Computed values

According to DFT (r2SCAN), a Ga atom (with a share of the trapped electrons; neighbours O at 1.83, 1.88 and 1.93 Å; nearest metal Ga at 2.42 Å; 2.96 Å from the defect) at interstitial H (charge -1; as a hydroxyl; nearest metals Ga at 2.4 Å, Zn at 2.6 Å, In at 2.6 Å, Ga at 3.0 Å and Ga at 3.1 Å) in low-density a-InGaZnO4 (ρ = 4.75 g/cm³) (remark: not checked against measurements; a learned potential made the glass; metals trap two of the electrons, and in HSE06 such forms are almost never as stable as charge +1; includes a lasting rearrangement of the glass; without the cell's charged background, about 0.2 eV higher per unit of positive charge; with the core hole its sign may differ) has an initial-state Ga 1s core-level shift (CLS) from the mean Ga binding energy in the defect-free film of -0.05 eV and a ΔE_B(Ga 1s, initial state) with respect to the same site in the defect-free cell of -0.21 eV.